When N-site O (site 1 of 3) in ordered Zr₀.₂Ti₀.₈N (R3̄m, rhombohedral) (1 out of 20) is calculated with MACE-MPA-0 (machine-learned potential), the substitution energy is -1.66 eV.

We ran DFT (r2SCAN) on O-site Cl (site 5 of 5) in WReO₆ (Pmma, orthorhombic) (1 out of 24) (remark: doubtful: it includes the strain energy of another functional's geometry) and found that its substitution energy is 1.71 eV.

When Ge-site Ga in α-germanium(II) telluride (1 out of 16) is calculated with DFT-LDA (remark: doubtful: it includes the strain energy of another functional's geometry), the substitution energy is -0.11 eV.

We ran rSCAN on Al-site Zn (site 3 of 3) in ordered Ga₀.₅Al₀.₅As (P3m1, trigonal) (1 out of 9) (remark: doubtful: it includes the strain energy of another functional's geometry) and found that its substitution energy is 1.33 eV.

When Pt substituting for Au in PdAu (R-3m) (under +0.8% of biaxial strain in the (0001) plane ({111} on the underlying cubic axes), 1 in 16) is calculated with PET-MAD-S 1.6 (machine-learned potential), the substitution energy is 0.23 eV.

When C-site N (next to 4 Si) in WSiC₂ (P3m1, trigonal) (biaxially strained by -0.5% in the ordered crystal's own (0001) plane, 1 out of 16) is calculated with PET-OMat-S (machine-learned potential), the substitution energy is -1.62 eV.

We ran PET-MAD-S 1.6 (machine-learned potential) on In substituting for Sn (site 2 of 2) in HfSn3O8 (P2/m) (1 in 6) and found that its substitution energy is 2.15 eV.

When Cd-site Bi in cadmium aluminum sulfide (I4₁/amd, tetragonal) (1 out of 4) is calculated with vdW-DF2 (remark: doubtful: it includes the strain energy of another functional's geometry), the substitution energy is 2.89 eV.

When Cu-site Mn (next to 2 Al, 4 Co and 8 Cu) in CoCu₂Al (P4mm, tetragonal) (1 out of 16) is calculated with PET-OMat-S (machine-learned potential), the substitution energy is -0.13 eV.

We ran revPBE+D3(BJ) on Pb substituting for Al in In2AlAs3 (Cm) (1 in 5) (remark: doubtful: it includes the strain energy of another functional's geometry) and found that its substitution energy is 1.57 eV.

When Sn-site Sb in shandite Co₃InSnS₂ (1 out of 4) is calculated with SevenNet-0 (machine-learned potential), the substitution energy is 0.17 eV.

When Ca-site Ce in CaB₃C₃ (R3m, rhombohedral) (1 out of 4) is calculated with DFT (PBEsol), the substitution energy is -0.99 eV.

When Ti substituting for Sc in double perovskite Ba2ScNbO6 (Fm-3m) (1 in 4) is calculated with DFT (PBEsol), the substitution energy is 1.38 eV.

We ran DFT (PBE) on Ti-site Al in Pb₃ZrTi₂O₉ (Cmm2, orthorhombic) (1 out of 4) and found that its substitution energy is 2.86 eV.

When Pb substituting for Ga in Sc2InGaN4 (P21/m) (1 in 4) is calculated with DFT (r2SCAN) (remark: doubtful: it includes the strain energy of another functional's geometry), the substitution energy is 3.80 eV.

We ran DFT (PBEsol) on Cu substituting for Mg in Mg3NH3 (Pm-3m) (1 in 12) and found that its substitution energy is 2.84 eV.